| crystal | symmetry | case | method | result |
|---|---|---|---|---|
| Nb2V2CN3 | Imm2 | - | PBEsol | DOS within ~0.2 eV of EF 0.495 states/eV per atom |
| trigonal SbBP₂ | P3m1, trigonal | - | r2SCAN | DOS within ~0.2 eV of EF 0.237 states/eV per atom; mean Fermi speed 12.54 10⁵ m/s |
| tetragonal Ag₆AuPd | P4/mmm, tetragonal | -2.4% biaxial strain in the (001) plane | WC | DOS within ~0.2 eV of EF 0.213 states/eV per atom |
| TiSnS4 | - | sheet | PBEsol | DOS within ~0.2 eV of EF 0.130 states/eV per atom |
| cubic tin antimonide (SnSb) | Fm3̄m, cubic | on the lattice of SnAs | PBE | DOS within ~0.2 eV of EF 0.343 states/eV per atom; mean Fermi speed 15.54 10⁵ m/s; G_VRH 32.63 GPa; Young's modulus E in the Hill approximation 89.74 GPa; single-crystal elastic constant C11 260.7 GPa; single-crystal elastic constant C12 49.14 GPa |
| tetragonal Nb₂FeNaO₆ | P4/mmm, tetragonal | at 10 GPa | PBEsol | DOS within ~0.2 eV of EF 0.647 states/eV per atom; spin polarisation near the Fermi level -76.86 %; largest atomic spin magnetic moment 3.405 Bohr magnetons |
| breithauptite (NiSb) | P63/mmc | - | LDA | DOS within ~0.2 eV of EF 0.491 states/eV per atom; mean Fermi speed 6.837 10⁵ m/s |
| orthorhombic Mo₃NbTaTi | Cmm2, orthorhombic | - | rSCAN | DOS within ~0.2 eV of EF 0.914 states/eV per atom |